Simulation summary

C2GeSi2Sn [Cm] / PET-OMAD-S (machine-learned potential) / volume: 15.0 Å³/atom